Calculated properties

Calculations on C15 PuAl2 with DFT (r2SCAN) (remark: not the ground state) yield a spin polarisation in the vicinity of the Fermi level of 59.66 % and a maximum spin magnetic moment on a single atom of 5.206 μ_B.